Computed values

r2SCAN predicts that Mg₂LaSnGe (No. 107) has a density of states within about 0.2 eV of the Fermi energy of 0.446 states/eV per atom, a polycrystalline shear modulus in the Voigt-Reuss-Hill approximation of 26.35 GPa, a polycrystalline Young's modulus (Hill) of 68.67 GPa, an elastic stiffness constant C11 of 106.4 GPa, an elastic stiffness constant C12 of 31.50 GPa and an elastic stiffness constant C13 of 39.65 GPa.
MS1 predicts that a neutral Tl monovacancy (V(Tl)) (site 2 of 2) in NaTl₃Br₄ (No. 65) (supercell size: 32 atoms) has a calculated max. energy gap near EF of 2.637 eV and a calculated energy separation between the highest filled and lowest empty states of 0.000 eV.
r2SCAN+D3(BJ) gives a neutral O monovacancy (V(O)) in LiBaOH (No. 129) (supercell size: 32 atoms) a net spin magnetization integrated over the cell of 0.000 Bohr magnetons and a maximum spin magnetic moment on a single atom of 0.000 Bohr magnetons.
HSE06 predicts that Ba₅TaNb₃O₁₅ (No. 156) (remark: doubtful: it includes the strain energy of another functional's geometry) has a ΔE_mix vs. P-3m1 Ba₅Ta₄O₁₅ and P-3m1 Ba₅Nb₄O₁₅ of -4.938 meV/atom.